Calculated properties

Task: estimate the DFT-r2SCAN result for an additional Rb atom in porous low-k organosilicate (SiCOH) containing two CH3 groups for every three Si (defect charge +1, energetically preferred site of each cell, arithmetic mean over cells) (remark: this method missed its lab check; the glass is a bond-switching model).
Answer: distance from Rb to its nearest atom 2.94 Å